DFT results

## reaction SiHF* → SiH* + F* on Si-terminated ZrSi2(021) (axes c < a < b)
harmonic transition-state theory on rev-vdW-DF2 results
remark: this method missed its lab check on barriers; the barrier may be too low, as DFT didn't follow the whole path
log10(kf/s⁻¹) at 200 °C: 7.4
log10(kf/s⁻¹) at 300 °C: 8.3
log10(kf/s⁻¹) at 400 °C: 8.9
log10(k_rev/s⁻¹) at 300 °C, per site at unit coverages: 5.1